Simulation summary

- WSi$_{2}$ (tungsten disilicide) (I4/mmm), C11b structure, in tension along [100], other stresses relaxed: DFT-r2SCAN (remark: past the first instability in r2SCAN) d$_{min}$(Si–Si) at peak stress (neighbor pairs of the unstrained lattice) 2.5 angstrom, d$_{max}$(Si–Si) at peak stress over the neighbour pairs of the undeformed lattice 2.76 angstrom, min. W-Si distance at max. stress (neighbors defined at zero strain) 2.59 angstrom, longest W-Si distance at maximum stress among pairs that are neighbours in the undeformed lattice 2.72 angstrom
- the Σ21 (111) twist grain boundary in diamond-cubic Si: DFT-r2SCAN nearest-neighbour Si–Si distance 2.28 angstrom
- CoSi$_{2}$ (cobalt disilicide) (Fm$\bar{3}$m), fluorite-type structure, under a constant hydrostatic tension of 2 GPa, in tension along [100], other stresses relaxed, stress and strain counted from the hydrostatic state: DFT-r2SCAN (remark: run without spin, though a magnetic state lies lower at the highest stress; past the first instability in r2SCAN) d$_{min}$(Si–Si) at peak stress (neighbor pairs of the unstrained lattice) 2.41 angstrom, d$_{max}$(Si–Si) at peak stress over the neighbour pairs of the undeformed lattice 4.13 angstrom, min. Co-Si distance at max. stress (neighbors defined at zero strain) 2.68 angstrom, longest Co-Si distance at maximum stress among pairs that are neighbours in the undeformed lattice 2.68 angstrom